r²SCAN gives WMoS6 [Amm2] (+1.5% biaxial strain in the (001) plane) a density of states within about 0.2 eV of the Fermi energy of 0.260 states/eV per atom.